An O atom (bonded to 2 In and 1 Zn; 2.71 Å from the defect) at interstitial H (charge -1; as a hydroxyl; nearest metals Zn at 2.5 Å, In at 2.7 Å, Ga at 2.9 Å, In at 3.0 Å and In at 3.0 Å) in amorphous InGaZnO4 (cooled at 270 K/ps) was studied in DFT-r2SCAN (remark: such values missed their lab check; a learned potential made the glass; it may ionize in a larger cell; metals trap two of the electrons, and in HSE06 such forms are almost never as stable as charge +1), where its ¹⁷O C_Q equals 5.22 MHz and its asymmetry parameter of the nuclear quadrupole interaction equals 0.21.